At the r²SCAN level, a hydrogen–tin defect pair (H_i–Sn_Si) in alpha-quartz silica (charge -1, C1 symmetry, atom: the defect's H, with 1 O as neighbours) shows a largest eigenvalue of the on-site force-constant matrix (all other atoms held fixed) of 35.0 eV/Å², a second-largest eigenvalue of the single-atom Hessian (all other atoms frozen) of 3.72 eV/Å², a self-force constant along the softest principal axis with the rest of the lattice frozen of 2.61 eV/Å² and a harmonic zero-point energy difference (H minus D) of 87 meV.

According to r²SCAN, a Ga atom (bonded to 4 O at 1.82 to 1.91 Å) in Ga-Zn-O in the amorphous phase (Ga:Zn at. ratio 1:5) (non-defective cell, melt-quench realization 1) (remark: such values missed their lab check; a learned potential made the glass) has a ⁷¹Ga C_Q of 17.7 MHz and a quadrupole asymmetry parameter η of 0.82.

At the RPBE//r2SCAN+rVV10 level, the reaction Cl(g) + H* → HCl(g) (abstraction by a radical) at a surface Si atom at a step's edge on H-covered 4H-SiC(000-1) surface with steps one bilayer high (surface cell area 2.62 nm²) (remark: not checked against measurements; a carrier lies partly on the slab's underside) shows a reaction energy after desorption of the gaseous product, relative to the separated reactants of -0.81 eV.

According to a collision-limit estimate on ωB97M(2)//PBE0-D3(BJ), the gas-phase reaction TiCl3(Me-amd) → TiCl2(Me-amd) + Cl (Me-amd: N,N'-dimethylacetamidinato) (remark: not checked against measurements) has a log10 of an upper bound on the high-pressure rate constant in s⁻¹ at 200 °C of -20.0, a log10 of an upper bound on the high-pressure rate constant in s⁻¹ at 300 °C of -13.6 and a log10 of an upper bound on the high-pressure rate constant in s⁻¹ at 400 °C of -9.1.

According to HSE06-D3//r2SCAN+rVV10, Ti(OMe)4 adsorbed on fluorinated monoclinic HfO2(-111), with 18.3 F per nm² (non-dissociative adsorption, θ = 0.76 nm⁻²) (remark: not checked against measurements; counts from the monomer, though the vapour can be largely dimers; the surface is metastable, as it has a lower form; a bond of the surface opens) has a ΔE_ads (negative means binding) of -2.41 eV.

At the HSE06-D3(BJ)//r2SCAN+rVV10 with a CCSD(T) cluster correction level, the reaction SiH3(g) + H* → SiH4(g) (abstraction by a radical) at a surface Ge atom next to Ge on H-covered Si(001)-2×1 (2.36 nm² cell) (remark: not checked against measurements) shows a reactant adsorption energy (negative if bound) of -0.29 eV, a reaction energy after desorption of the gaseous product, relative to the separated reactants of -0.83 eV, a ΔE_rxn from the separated reactants to the adsorbed products, prior to desorption of -1.11 eV and a ΔE_des of the gaseous product of 0.28 eV.

According to PBEsol on r2SCAN+rVV10 geometries, rutile-type TiO2 ((001) film of P42/mnm symmetry, in-plane lattice interpolated 25% of the way from unstrained to RuO2, rutile prototype axes a ≤ b) (remark: this method missed its lab check) has an optical relative permittivity parallel to a of 7.47, a relative permittivity at optical frequencies for E ∥ b of 7.47 and an optical dielectric constant along the c axis of 8.81.

At the r²SCAN level, the Σ19 (331)[1-10] symmetric tilt grain boundary in diamond-cubic C (remark: from thin grains and few k-points, so it can be tenths of an eV off) shows a theoretical Eg of 4.03 eV.

According to r2SCAN+rVV10, BH3 on O-precovered Ru(0001) (quarter monolayer, hcp hollows, 2×2 periodicity) (non-dissociative adsorption, θ = 0.99 nm⁻²) (remark: at best metastable, as a reacted form is lower in r2SCAN+rVV10) has a Bader charge on the adsorbate (net, positive for electron loss) of -0.17 e and a work function shift upon adsorption of 0.00 eV.

According to GGA-PBEsol, an isolated Ru adatom on Ta(110) whose top layer contains Zn at a fraction of 1/4 (remark: not checked against measurements; the added element's arrangement is assumed) has an Ed (hopping, easiest direction) of 1.169 eV and an adatom–substrate atom exchange barrier of 0.867 eV.

According to HSE06 on r2SCAN geometries, a Ga atom (bonded to 5 O; 3.53 Å from the defect) at interstitial H (charge +1; as a hydroxyl; nearest metals Zn at 2.6 Å, In at 2.6 Å, In at 2.7 Å, Ga at 3.4 Å and Ga at 3.4 Å) in a-InGaZnO4 obtained at a quenching rate of 270 K ps⁻¹ (remark: such values missed their lab check; a learned potential made the glass) has a ⁷¹Ga C_Q of -13.0 MHz.

According to CCSD(T)//ωB97X-D3(BJ), the gas-phase dissociation HOCl → ClO + H (remark: not checked against measurements) has a bond dissociation energy (BDE) at 0 K of 4.04 eV.